Calculated properties

Calculations on the reaction Si-H + H2O → Si-OH + H2 of one molecule with one Si-H bond in amorphous SiC:H dielectric whose H atomic fraction is 42% (represented by Si40C44H60) (at one 1.49 Å bond selected for a low transition-state energy, attacked Si coordinated by H (1.49 Å) and three C (1.85, 1.93 and 1.97 Å), leaving H by 1 Si) with transition-state theory on r2SCAN+rVV10 (remark: not checked against measurements; the glass is a bond-switching model; no tunnelling or back reaction) yield a log10 of the pre-exponential factor in s⁻¹ at 25 °C, including the zero-point contribution of 14.3, a common logarithm of the rate constant in s⁻¹ at T = 400 °C, given a molecule neighboring the bond of 2.3, a log10(r/s⁻¹) for the per-bond rate r at 400 °C and an equilibrium gas pressure of 1 bar of -3.2, a log10 of the pre-exponential factor in s⁻¹ at 400 °C, including the zero-point contribution of 13.1, a common logarithm of the rate constant in s⁻¹ at T = 900 °C, given a molecule neighboring the bond of 6.5 and a log10(r/s⁻¹) for the per-bond rate r at 900 °C and an equilibrium gas pressure of 1 bar of 0.6.
Calculations on the reaction Si-F + HCl → Si-Cl + HF of one molecule with one Si-F bond in fluorosilicate glass (SiOF) with 7% F (modelled as Si36F8O68) (at one 1.58 Å bond picked for a low transition state, with the attacked Si bonded to F at 1.58, O at 1.60, O at 1.61 and O at 1.61 Å, and the leaving F to 1 Si) with transition-state theory on r2SCAN+rVV10 (remark: not checked against measurements; the glass is a bond-switching model; no tunnelling or back reaction) yield a log10 of the pre-exponential factor in s⁻¹ at 25 °C, including the zero-point contribution of 13.1, a common logarithm of the rate constant in s⁻¹ at T = 400 °C, given a molecule neighboring the bond of 0.1, a log10(r/s⁻¹) for the per-bond rate r at 400 °C and an equilibrium gas pressure of 1 bar of -5.0, a log10 of the pre-exponential factor in s⁻¹ at 400 °C, including the zero-point contribution of 12.4, a common logarithm of the rate constant in s⁻¹ at T = 900 °C, given a molecule neighboring the bond of 5.1 and a log10(r/s⁻¹) for the per-bond rate r at 900 °C and an equilibrium gas pressure of 1 bar of -0.5.
Calculations on the reaction Si-N + HF → Si-F + H-N of one molecule with one Si-N bond in non-crystalline Si4O5N2 (one site selected as typical, initial bond length 1.73 Å, attacked Si linked to 2 O and 2 N, leaving-group N to 3 Si at 107° and 129° to the bond being broken) with transition-state theory on r2SCAN+rVV10 (remark: not checked against measurements; a learned potential made the glass; the attacked bond doesn't fully break; no tunnelling or back reaction) yield a log10 of the pre-exponential factor in s⁻¹ at 25 °C, including the zero-point contribution of 13.4, a common logarithm of the rate constant in s⁻¹ at T = 400 °C, given a molecule neighboring the bond of 2.7, a log10(r/s⁻¹) for the per-bond rate r at 400 °C and an equilibrium gas pressure of 1 bar of -1.0, a log10 of the pre-exponential factor in s⁻¹ at 400 °C, including the zero-point contribution of 12.6, a common logarithm of the rate constant in s⁻¹ at T = 900 °C, given a molecule neighboring the bond of 6.6 and a log10(r/s⁻¹) for the per-bond rate r at 900 °C and an equilibrium gas pressure of 1 bar of 1.8.
With transition-state theory on r2SCAN+rVV10, we obtain for the reaction Si-O + HF → Si-F + H-O of one molecule with one Si-O bond in low-k organosilicate glass (SiCOH) with a 1:3 CH3:Si ratio (Si30C10O55H30 supercell) (site selected as typical, Si–O distance 1.6 Å, first shell of 4 O for the attacked Si and 2 Si for the leaving O, Si–O–Si = 164°) (remark: not checked against measurements; the glass is a bond-switching model; the highest of 2 saddles; a higher saddle may lie on the way; no tunnelling or back reaction) a log10 of the pre-exponential factor in s⁻¹ at 900 °C, including the zero-point contribution of 12.0.
With transition-state theory on r2SCAN+rVV10, we obtain for the reaction Si-CH3 + H2 → Si-H + CH4 of one molecule with one Si-CH3 bond in organosilica glass (SiCOH) with equimolar CH3 and Si (model composition Si22C22O33H66) (single typical site: bond length 1.84 Å, Si under attack with 3 O and 1 C neighbors, departing C with 3 H and 1 Si neighbors and angles to the bond of 111°, 111° and 111°) (remark: not checked against measurements; the glass is a bond-switching model; other bonds change too; no tunnelling or back reaction) a log10 of the pre-exponential factor in s⁻¹ at 25 °C, including the zero-point contribution of 8.7, a common logarithm of the rate constant in s⁻¹ at T = 400 °C, given a molecule neighboring the bond of -14.1, a log10(r/s⁻¹) for the per-bond rate r at 400 °C and an equilibrium gas pressure of 1 bar of -16.3, a log10 of the pre-exponential factor in s⁻¹ at 400 °C, including the zero-point contribution of 8.8, a common logarithm of the rate constant in s⁻¹ at T = 900 °C, given a molecule neighboring the bond of -4.5 and a log10(r/s⁻¹) for the per-bond rate r at 900 °C and an equilibrium gas pressure of 1 bar of -6.6.
With transition-state theory on r2SCAN+rVV10, we obtain for the reaction Si-C + H2 → Si-H + H-C of one molecule with one Si-C bond in SiOCN glass (H atomic fraction 11%, model stoichiometry Si40O40N18C10H14) (Si–C scission at a site chosen as representative, 1.84 Å bond, target Si bound to 1 O, 2 N and 1 C, leaving-group C to 2 H and 2 Si at 106°, 113° and 114° to the cleaved bond) (remark: not checked against measurements; the glass is a bond-switching model; other bonds change too; no tunnelling or back reaction) a log10 of the pre-exponential factor in s⁻¹ at 900 °C, including the zero-point contribution of 8.7.
With transition-state theory on r2SCAN+rVV10, we obtain for the reaction Si-O + HF → Si-F + H-O of one molecule with one Si-O bond in amorphous SiO2 of ordinary density, built by bond switching (at one 1.63 Å bond picked as typical, with the attacked Si bonded to 4 O, and the leaving O to 2 Si at an angle of 130° to the bond) (remark: not checked against measurements; the glass is a bond-switching model; no tunnelling or back reaction) a log10 of the pre-exponential factor in s⁻¹ at 900 °C, including the zero-point contribution of 12.2.
Calculations on the reaction Si-H + H2O → Si-OH + H2 of one molecule with one Si-H bond in hydrogenated amorphous silicon nitride (SiN:H) with 20% H (modelled as Si44N62H26) (at one 1.48 Å bond picked as typical, with the attacked Si bonded to H at 1.48, N at 1.74, N at 1.75 and N at 1.78 Å, and the leaving H to 1 Si) with transition-state theory on r2SCAN+rVV10 (remark: not checked against measurements; the glass is a bond-switching model; no tunnelling or back reaction) yield a log10 of the pre-exponential factor in s⁻¹ at 900 °C, including the zero-point contribution of 12.8.
Calculations on the reaction Si-C + H2 → Si-H + H-C of one molecule with one Si-C bond in amorphous silicon oxycarbide with 9% C and no H (modelled as Si42C10O64) (at one 1.89 Å bond picked as typical, with the attacked Si bonded to 3 O and 1 C, and the leaving C to 4 Si at angles of 107°, 114° and 117° to the bond) with transition-state theory on r2SCAN+rVV10 (remark: not checked against measurements; the glass is a bond-switching model; other bonds change too; no tunnelling or back reaction) yield a log10 of the pre-exponential factor in s⁻¹ at 25 °C, including the zero-point contribution of 8.9, a common logarithm of the rate constant in s⁻¹ at T = 400 °C, given a molecule neighboring the bond of -15.3, a log10(r/s⁻¹) for the per-bond rate r at 400 °C and an equilibrium gas pressure of 1 bar of -17.4, a log10 of the pre-exponential factor in s⁻¹ at 400 °C, including the zero-point contribution of 9.0, a common logarithm of the rate constant in s⁻¹ at T = 900 °C, given a molecule neighboring the bond of -5.1 and a log10(r/s⁻¹) for the per-bond rate r at 900 °C and an equilibrium gas pressure of 1 bar of -7.3.
Calculations on the reaction Si-C + H2 → Si-H + H-C of one molecule with one Si-C bond in hydrogenated amorphous silicon carbonitride (a-SiCN:H, 39 at.% H, Si36N22C28H54 cell) (one representative site: d(Si–C) = 1.89 Å, attacked Si neighbors 1 N + 3 C, leaving C neighbors 4 Si, ∠Si–C–Si = 89°, 104°, 132° from this bond) with transition-state theory on r2SCAN+rVV10 (remark: not checked against measurements; the glass is a bond-switching model; no tunnelling or back reaction) yield a log10 of the pre-exponential factor in s⁻¹ at 25 °C, including the zero-point contribution of 12.5, a common logarithm of the rate constant in s⁻¹ at T = 400 °C, given a molecule neighboring the bond of -11.3, a log10(r/s⁻¹) for the per-bond rate r at 400 °C and an equilibrium gas pressure of 1 bar of -17.9, a log10 of the pre-exponential factor in s⁻¹ at 400 °C, including the zero-point contribution of 12.1, a common logarithm of the rate constant in s⁻¹ at T = 900 °C, given a molecule neighboring the bond of -1.5 and a log10(r/s⁻¹) for the per-bond rate r at 900 °C and an equilibrium gas pressure of 1 bar of -7.4.
Calculations on the reaction Si-OH + H2 → Si-H + H2O of one molecule with one Si-OH bond in amorphous Si36O75H6 cell representing SiO2 with one OH per six silicon atoms (at one 1.62 Å bond selected for a low transition-state energy, attacked Si coordinated by 4 O, leaving O by 1 H and 1 Si, Si–O–H angle 114°) with transition-state theory on r2SCAN+rVV10 (remark: not checked against measurements; the glass is a bond-switching model; the highest of 2 saddles; no tunnelling or back reaction) yield a log10 of the pre-exponential factor in s⁻¹ at 900 °C, including the zero-point contribution of 9.6.
Calculations on the reaction Zn-O + H2O → Zn-OH + H-O of one molecule with one Zn-O bond in non-crystalline InGaZnO4 (one typical site: 1.89 Å bond, attacked Zn with 4 O neighbors, leaving O with 2 Ga and 1 Zn neighbors, angles to the bond 114° and 128°) with transition-state theory on r2SCAN+rVV10 (remark: not checked against measurements; a learned potential made the glass; other bonds change too; includes the molecule's move from another atom, where it may react more easily; the attacked bond doesn't fully break; no tunnelling or back reaction) yield a log10 of the pre-exponential factor in s⁻¹ at 25 °C, including the zero-point contribution of 13.4, a log10 of the pre-exponential factor in s⁻¹ at 400 °C, including the zero-point contribution of 13.5 and a log10 of the pre-exponential factor in s⁻¹ at 900 °C, including the zero-point contribution of 13.6.
With transition-state theory on r2SCAN+rVV10, we obtain for the reaction B-O + HF → B-F + H-O of one molecule with one B-O bond in borosilicate glass (BSG) with 4 B atoms per 15 Si atoms (Si30B8O72 cell) (at one 1.37 Å bond of the attacked BO3 unit, selected for low transition-state energy, the leaving O bridging 1 B and 1 Si at an angle of 125°) (remark: not checked against measurements; the glass is a bond-switching model; the attacked bond doesn't fully break; no tunnelling or back reaction) a log10 of the pre-exponential factor in s⁻¹ at 25 °C, including the zero-point contribution of 13.4, a common logarithm of the rate constant in s⁻¹ at T = 400 °C, given a molecule neighboring the bond of 6.0, a log10(r/s⁻¹) for the per-bond rate r at 400 °C and an equilibrium gas pressure of 1 bar of 2.8, a log10 of the pre-exponential factor in s⁻¹ at 400 °C, including the zero-point contribution of 12.4, a common logarithm of the rate constant in s⁻¹ at T = 900 °C, given a molecule neighboring the bond of 8.5 and a log10(r/s⁻¹) for the per-bond rate r at 900 °C and an equilibrium gas pressure of 1 bar of 4.0.
Calculations on the reaction Si-O + HBr → Si-Br + H-O of one molecule with one Si-O bond in P2O5-SiO2 glass with an atomic ratio Si:P of 8:1 (model composition Si32P4O74) (for one 1.63 Å Si–O bond selected for low product energy, attacked Si coordinated by 4 O, leaving O by 2 Si, Si–O–Si angle 137°) with transition-state theory on r2SCAN+rVV10 (remark: not checked against measurements; the glass is a bond-switching model; rough, as the saddle's unstable mode wasn't resolved; no tunnelling or back reaction) yield a log10 of the pre-exponential factor in s⁻¹ at 900 °C, including the zero-point contribution of 10.4.
Calculations on the reaction Si-O + CH3OH → Si-OCH3 + H-O of one molecule with one Si-O bond in organosilicate glass (SiCOH) with two methyl groups to three Si (modelled as Si27C18O45H54) (at one 1.62 Å bond picked as typical, with the attacked Si bonded to 3 O and 1 C, and the leaving O to 2 Si at an angle of 150° to the bond) with transition-state theory on r2SCAN+rVV10 (remark: not checked against measurements; the glass is a bond-switching model; no tunnelling or back reaction) yield a log10 of the pre-exponential factor in s⁻¹ at 25 °C, including the zero-point contribution of 12.6, a common logarithm of the rate constant in s⁻¹ at T = 400 °C, given a molecule neighboring the bond of -0.8, a log10(r/s⁻¹) for the per-bond rate r at 400 °C and an equilibrium gas pressure of 1 bar of -5.8, a log10 of the pre-exponential factor in s⁻¹ at 400 °C, including the zero-point contribution of 11.7, a common logarithm of the rate constant in s⁻¹ at T = 900 °C, given a molecule neighboring the bond of 4.3 and a log10(r/s⁻¹) for the per-bond rate r at 900 °C and an equilibrium gas pressure of 1 bar of -1.6.
Calculations on the reaction Al-O + NH3 → Al-NH2 + H-O of one molecule with one Al-O bond in amorphous HfAl2O5 (at one 1.8 Å bond picked for a low transition state, with the attacked Al bonded to 4 O, and the leaving O to 3 Al at angles of 120° and 131° to the bond) with transition-state theory on r2SCAN+rVV10 (remark: not checked against measurements; a learned potential made the glass; other bonds change too; includes the molecule's move from another atom, where it may react more easily; no tunnelling or back reaction) yield a log10 of the pre-exponential factor in s⁻¹ at 25 °C, including the zero-point contribution of 15.4, a log10 of the pre-exponential factor in s⁻¹ at 400 °C, including the zero-point contribution of 14.1 and a log10 of the pre-exponential factor in s⁻¹ at 900 °C, including the zero-point contribution of 13.8.
With transition-state theory on r2SCAN+rVV10, we obtain for the reaction Si-H + H2 → Si-H + H2 of one molecule with one Si-H bond in hydrogenated amorphous silicon (a-Si:H) containing 10% hydrogen (H12Si108 supercell) (at one 1.49 Å bond picked for a low transition state, with the attacked Si bonded to 2 H and 2 Si, and the leaving H to 1 Si) (remark: not checked against measurements; a learned potential made the glass; other bonds change too; the highest of 2 saddles; rough, as the saddle's unstable mode wasn't resolved; a higher saddle may lie on the way; no tunnelling or back reaction) a log10 of the pre-exponential factor in s⁻¹ at 25 °C, including the zero-point contribution of 9.6, a common logarithm of the rate constant in s⁻¹ at T = 400 °C, given a molecule neighboring the bond of -5.7, a log10 of the pre-exponential factor in s⁻¹ at 400 °C, including the zero-point contribution of 9.4, a common logarithm of the rate constant in s⁻¹ at T = 900 °C, given a molecule neighboring the bond of 0.6 and a log10 of the pre-exponential factor in s⁻¹ at 900 °C, including the zero-point contribution of 9.3.
Calculations on the reaction P-O + HF → P-F + H-O of one molecule with one P-O bond in B- and P-doped silica glass with B:P:Si = 3:2:14 (simulated as Si28B6P4O75) (for cleavage of one typical 1.56 Å bond between the P under attack (bound to 4 O) and the departing O (bound to 1 P and 1 Si, bond angle 134°)) with transition-state theory on r2SCAN+rVV10 (remark: not checked against measurements; the glass is a bond-switching model; the highest of 2 saddles; the H passes by way of another atom; a higher saddle may lie on the way; no tunnelling or back reaction) yield a log10 of the pre-exponential factor in s⁻¹ at 25 °C, including the zero-point contribution of 13.3, a common logarithm of the rate constant in s⁻¹ at T = 400 °C, given a molecule neighboring the bond of 2.1, a log10(r/s⁻¹) for the per-bond rate r at 400 °C and an equilibrium gas pressure of 1 bar of -0.5, a log10 of the pre-exponential factor in s⁻¹ at 400 °C, including the zero-point contribution of 12.5, a common logarithm of the rate constant in s⁻¹ at T = 900 °C, given a molecule neighboring the bond of 6.3 and a log10(r/s⁻¹) for the per-bond rate r at 900 °C and an equilibrium gas pressure of 1 bar of 2.1.
With transition-state theory on r2SCAN+rVV10, we obtain for the reaction Si-C + H2 → Si-H + H-C of one molecule with one Si-C bond in hybrid organosilica glass (SiCOH) with CH2 substituted for one in four bridging oxygens (simulation cell Si32C16O48H32) (single typical site: bond length 1.88 Å, Si under attack with 2 O and 2 C neighbors, departing C with 2 H and 2 Si neighbors and angles to the bond of 107°, 108° and 118°) (remark: not checked against measurements; the glass is a bond-switching model; other bonds change too; no tunnelling or back reaction) a log10 of the pre-exponential factor in s⁻¹ at 25 °C, including the zero-point contribution of 9.4, a common logarithm of the rate constant in s⁻¹ at T = 400 °C, given a molecule neighboring the bond of -13.2, a log10(r/s⁻¹) for the per-bond rate r at 400 °C and an equilibrium gas pressure of 1 bar of -15.8, a log10 of the pre-exponential factor in s⁻¹ at 400 °C, including the zero-point contribution of 9.5, a common logarithm of the rate constant in s⁻¹ at T = 900 °C, given a molecule neighboring the bond of -3.7 and a log10(r/s⁻¹) for the per-bond rate r at 900 °C and an equilibrium gas pressure of 1 bar of -6.3.
Calculations on the reaction Si-O + HCl → Si-Cl + H-O of one molecule with one Si-O bond in non-crystalline Si2N2O (local geometry of one site picked for low-energy transition and final states: 1.63 Å bond from the attacked Si (3 O and 1 N ligands) to the leaving O (bound to 2 Si, 120° apart)) with transition-state theory on r2SCAN+rVV10 (remark: not checked against measurements; a learned potential made the glass; the attacked bond doesn't fully break; no tunnelling or back reaction) yield a log10 of the pre-exponential factor in s⁻¹ at 900 °C, including the zero-point contribution of 12.6.
Calculations on the reaction Ti-O + NH3 → Ti-NH2 + H-O of one molecule with one Ti-O bond in amorphous TiO2 (at one 2.02 Å bond picked as typical, with the attacked Ti bonded to 6 O, and the leaving O to 3 Ti at angles of 109° and 129° to the bond) with transition-state theory on r2SCAN+rVV10 (remark: not checked against measurements; a learned potential made the glass; other bonds change too; rough, as the saddle's unstable mode wasn't resolved; the attacked bond doesn't fully break; no tunnelling or back reaction) yield a log10 of the pre-exponential factor in s⁻¹ at 25 °C, including the zero-point contribution of 15.2, a log10 of the pre-exponential factor in s⁻¹ at 400 °C, including the zero-point contribution of 14.1 and a log10 of the pre-exponential factor in s⁻¹ at 900 °C, including the zero-point contribution of 13.8.
With transition-state theory on r2SCAN+rVV10, we obtain for the reaction C=C + HF → C(F)-CH of one molecule with one C=C bond in C96H54 model of a-C:H at 36 at% H (at one 1.35 Å bond picked for a low transition state, with the attacked C bonded to 3 C, and the double bond's other C to 3 C at angles of 109° and 115° to the bond) (remark: not checked against measurements; the glass is a bond-switching model; no tunnelling or back reaction) a log10 of the pre-exponential factor in s⁻¹ at 25 °C, including the zero-point contribution of 12.5, a common logarithm of the rate constant in s⁻¹ at T = 400 °C, given a molecule neighboring the bond of 4.6, a log10(r/s⁻¹) for the per-bond rate r at 400 °C and an equilibrium gas pressure of 1 bar of 0.8, a log10 of the pre-exponential factor in s⁻¹ at 400 °C, including the zero-point contribution of 12.4, a common logarithm of the rate constant in s⁻¹ at T = 900 °C, given a molecule neighboring the bond of 7.9 and a log10(r/s⁻¹) for the per-bond rate r at 900 °C and an equilibrium gas pressure of 1 bar of 2.9.
With transition-state theory on r2SCAN+rVV10, we obtain for the reaction Si-C + HF → Si-F + H-C of one molecule with one Si-C bond in hydrogenated amorphous silicon carbonitride (a-SiCN:H, 21 at.% H, Si46N32C26H28 cell) (single typical site: bond length 1.91 Å, Si under attack with 2 N and 2 C neighbors, departing C with 1 H and 3 Si neighbors and angles to the bond of 97°, 112° and 127°) (remark: not checked against measurements; the glass is a bond-switching model; no tunnelling or back reaction) a log10 of the pre-exponential factor in s⁻¹ at 25 °C, including the zero-point contribution of 13.6, a log10 of the pre-exponential factor in s⁻¹ at 400 °C, including the zero-point contribution of 13.0 and a log10 of the pre-exponential factor in s⁻¹ at 900 °C, including the zero-point contribution of 12.8.
Calculations on the reaction Si-N + H2 → Si-H + H-N of one molecule with one Si-N bond in SiBCN glass (H atomic fraction 8%, model stoichiometry Si28B24N54C8H10) (for one 1.97 Å bond chosen for a low-energy transition state, attacked Si bonded to 4 N, leaving N bonded to 1 B and 3 Si at 82°, 106° and 126° to that bond) with transition-state theory on r2SCAN+rVV10 (remark: not checked against measurements; the glass is a bond-switching model; no tunnelling or back reaction) yield a log10 of the pre-exponential factor in s⁻¹ at 25 °C, including the zero-point contribution of 9.7, a log10 of the pre-exponential factor in s⁻¹ at 400 °C, including the zero-point contribution of 10.0 and a log10 of the pre-exponential factor in s⁻¹ at 900 °C, including the zero-point contribution of 10.0.